DFT results

At the PBEsol level, InGa2Se4 (P-42m) (+2.4% biaxial strain in the (100) plane, other dimensions held) shows a density of states within about 0.2 eV of the Fermi energy of 0.332 states/eV per atom and a ⟨σ∥⟩ (tension positive) of 1.369 GPa.
At the r2SCAN level, RaAg2SiSe4 (I222) shows an atomic volume of 27.5 A^3/atom.
According to PET-MAD-S 1.6 (machine-learned potential), an atomically thin sheet of BiGeSbTe4 (biaxial in-plane strain ε = +1.2%) has a strain energy Es of 1.639 meV per atom and an average in-plane stress σ2D (+ tensile, − compressive) of 0.953 N/m.
At the PET-OMat-S (machine-learned potential) level, cubic F6TiY (Fm-3m, cubic) (under biaxial strain of +1% in the (110) plane, other dimensions fixed) shows a strain energy Es of 2.087 meV per atom and a ⟨σ∥⟩ (tension positive) of 1.808 GPa.
At the HSE06 level, trigonal Cd3Mg3S4Se2 (P3m1, trigonal) ((0001) biaxial strain, ε = +3%) shows an electron band mass of 0.20 mₑ.
At the MACE-MPA-0 (machine-learned potential) level, monoclinic Au2CdGeSe3Te (Cm, monoclinic) shows a formation energy from the elements of -0.20 eV per atom.
According to r2SCAN, tetragonal Au5HfZn4 (P4/mmm, tetragonal) ((001) biaxial strain, ε = -1%) has a unit-cell parameter a of 3.113 Å, a unit-cell parameter c of 16.76 Å, a volumetric mass density of 14.57 g/cm³, an average nearest-neighbour interatomic distance of 2.749 Å, a minimum distance from Zn to its nearest neighbors of 2.728 Å and a longest Zn bond length in the first coordination shell of 2.742 Å.
At the PBEsol level, rhombohedral Be3Pb4S3Se4 (R3m, rhombohedral) (remark: doubtful: the gap is so narrow that the bands may be crossed or inverted) shows a calculated Eg^dir of 1.202 eV.